Simulation summary

compound	symmetry	system	theory	remark	result
InGaZnO4 (R3m) with P on 11.1% of the Zn sites (1.4×10²¹ cm⁻³)	-	crystal with Ga and Zn in separate layers, periodic array of neutral dopants, at the undoped r2SCAN lattice, site symmetry m, no spin-orbit coupling	HSE06 on r²SCAN geometries	this method missed its lab check; the host is distorted throughout the cell; another form is close in energy, and other methods may prefer it	electron optical mass parallel to c for the rigid-band host at equal carrier concentration 0.534 m₀; m*$_{opt}$ ⊥ c (undoped host, rigid bands, same n) 0.424 m₀
RhAl	Pm-3m	La migration by the vacancy mechanism, on Al's site, paired with a vacancy of Al	PBEsol on r²SCAN geometries	the same calculation in r2SCAN missed its lab check; an upper bound	extrinsic diffusion activation energy (fixed vacancy concentration) 1.65 eV
amorphous In-Zn mixed oxide with a molar In-to-Zn ratio of 1:1	-	In atom (bonded to 6 O at 2.07 to 2.62 Å), quenched, defect-free, sample ID 7	r²SCAN with semicore states	such values missed their lab check, which had only other elements; a learned potential made the glass	¹¹⁵In quadrupole coupling C_Q (eQV_zz/h) 303 MHz
Al(CH$_3$)$_2$(ads) → Al(CH$_3$)(ads) + CH$_3$(ads) on NiAl(100) with Al termination	-	-	harmonic transition-state theory on optB88-vdW//rev-vdW-DF2	the same calculation in rev-vdW-DF2 missed its lab check on barriers	log10 k$_f$(200 °C) in s⁻¹ 12.4; log10 k$_f$(300 °C) in s⁻¹ 12.4; log10 k$_f$(400 °C) in s⁻¹ 12.4; lg(k$_{rev}$/s⁻¹) at 300 °C, site-normalised, unit coverages 3.8
encounter complex of TaI5 and (CH3)2NNH2 in the gas-phase protolysis yielding Ta(CH3N(CH3)NH)I4 and HI	-	multiplicity: singlet	ωB97X-D3(BJ)	-	distance between the H and I atoms that become bonded in the reaction 2.83 Å; H–I Mayer BO (bond made in the reaction) 0.00
a regular Si-Si bond near the interface of SiO2 on Si(001) (model 3)	-	1.6 Å into the Si from interface 1, at a site bonded to 1 O + 3 Si	hybrid DFT (HSE06)	one site in one model	shortest distance across the site, Si-Si (charge state +2) 3.21 Å
CO$_2$* → CO* + O* on Si-terminated tetragonal MoSi$_2$(112) with 12.1 O/nm² preadsorbed	-	in-plane cell area 1.24 nm²	RPBE//rev-vdW-DF2	not checked against measurements; the surface itself rearranges; the layer rearranges into a higher form than its reference, and a lower one may exist; the layer has a lower arrangement that the search missed; may include a further rebuilding of the surface	ΔE$_{rxn}$ (species adsorbed separately) -0.41 eV
baddeleyite-type HfO$_2$	-	H-Sn pair ($\mathrm{H_{i}}$–$\mathrm{Sn_{Hf}}$), total magnetization (μB): 0 for q = +1, 1 for q = 0	HISS	one charge is never the lowest (negative U); such values missed their lab check	vertical optical emission energy, conduction band to defect, charge +1 before capture 0.07 eV; vertical defect-to-conduction-band transition energy, initial charge 0 2.91 eV